RPBE//r²SCAN+rVV10 predicts that the reaction Zr(NMe2)* + F* + Ga(NMe2)3(g) → Zr(NMe2)2* + GaF(NMe2)2(g) at a top Zr atom (originally bonded to already come out onto the surface, 6.4 Å from its site, and has 6 F) on ZrO₂(1̄11) (monoclinic, fluorinated surface, 18.0 F/nm²) (in a rebuilt form of the surface, 1.33 nm² cell) (remark: not checked against measurements; includes a rearrangement of the surface; the surface has many rebuilt forms, and lower ones may exist; the surface is metastable, as it has a lower form) has a reaction energy of ligand uptake of 0.46 eV.
ωB97M-V//r²SCAN+rVV10 predicts that the reaction Zr(CH3)2* + F* + CH4(g) → Zr(CH3)3* + HF(g) at a top Zr atom (originally bonded to 6 F) on β-ZrF4(100) (1.54 nm² cell) (remark: not checked against measurements) has a reaction energy of ligand uptake of 3.06 eV.
HSE06-D3(BJ)//r²SCAN+rVV10 gives the reaction Ga(N2H4)* + N2H4(g) → Ga(N2H4)2* at a top Ga atom (originally bonded to 3 F and 2 O) on (010) surface of fluorinated β-Ga₂O₃, 11.6 F atoms/nm² (1.37 nm² cell) (remark: not checked against measurements; a state may be metastable; the surface is metastable, as it has a lower form) a reaction energy of ligand uptake of -1.19 eV.
HSE06-D3(BJ)//r²SCAN+rVV10 gives the reaction InH2* + F* + H2(g) → InH3* + HF(g) at a top In atom (originally bonded to 6 F) on InF₃ (011̄2) (1.17 nm² cell) (remark: not checked against measurements; a state may be metastable) a reaction energy of ligand uptake of 0.90 eV.
rev-vdW-DF2//r²SCAN+rVV10 gives the reaction Hf* + F* + Sn(acac)2(g) → Hf(acac)* + SnF(acac)(g) at a top Hf atom (originally bonded to 5 F and 1 O) on amorphous HfO₂ film surface carrying 6.7 fluorine atoms per nm² (1.19 nm² cell) (remark: not checked against measurements; a state may be metastable; one patch of a glass that a learned potential made; the surface is metastable, as it has a lower form) a reaction energy of ligand uptake of -0.59 eV.
r²SCAN+rVV10 predicts that the reaction AlBr* + F* + HBr(g) → AlBr2* + HF(g) at a top Al atom (originally bonded to 5 F) on amorphous AlF3 (1.39 nm² cell) (remark: not checked against measurements; one site of one small amorphous model) has a reaction energy of ligand uptake of 0.53 eV.
rev-vdW-DF2//r²SCAN+rVV10 gives the reaction La* + NMe3(g) → La(NMe3)* at a top La atom (originally bonded to 9 F) on LaF₃ (0001) (1.33 nm² cell) (remark: not checked against measurements) a reaction energy of ligand uptake of -0.85 eV.
ωB97M-V//r²SCAN+rVV10 predicts that the reaction Zn* + CH3CN(g) → Zn(CH3CN)* at a top Zn atom (originally bonded to 4 Cl) on (100) facet of δ-ZnCl₂ (1.82 nm² cell) (remark: not checked against measurements) has a reaction energy of ligand uptake of -0.48 eV.
r²SCAN+rVV10 predicts that the reaction Pd(CO)* + CO(g) → Pd(CO)2* at a top Pd atom (originally bonded to 4 Cl) on α-PdCl2(110) (1.55 nm² cell) (remark: not checked against measurements; a state may be metastable) has a reaction energy of ligand uptake of -0.67 eV.
HSE06-D3(BJ)//r²SCAN+rVV10 gives the reaction Al* + F* + Ga(NMe2)3(g) → Al(NMe2)* + GaF(NMe2)2(g) at a top Al atom (originally bonded to 2 O and 2 F) on amorphous Al₂O₃ film surface carrying 7.2 fluorine atoms per nm² (1.11 nm² cell) (remark: not checked against measurements; one patch of a glass that a learned potential made; the surface is metastable, as it has a lower form) a reaction energy of ligand uptake of 0.19 eV.
rev-vdW-DF2//r²SCAN+rVV10 predicts that the reaction Hf* + F* + Zn(C2H5)2(g) → Hf(C2H5)* + ZnF(C2H5)(g) at a top Hf atom (originally bonded to 6 F) on amorphous form of HfF₄ (1.39 nm² cell) (remark: not checked against measurements; one site of one small amorphous model) has a reaction energy of ligand uptake of 0.99 eV.
rev-vdW-DF2//r²SCAN+rVV10 gives the reaction Ni(SCH3)* + Cl* + CH3SH(g) → Ni(SCH3)2* + HCl(g) at a top Ni atom (originally bonded to 5 Cl) on NiCl₂ (101̄4) (1.44 nm² cell) (remark: not checked against measurements; its electronic state is in doubt) a reaction energy of ligand uptake of -0.06 eV.